First-principles data

At the r²SCAN+rVV10 level, rhombohedral Cs3Bi2Cl9 (cesium bismuth chloride) (R3m) shows a mean atomic volume of 32.3 Å3/atom.
According to r²SCAN, cubic K2TlReO6 (potassium thallium rhenium oxide) (Fm-3m) has a net magnetization of 0.00 Bohr magnetons per atom.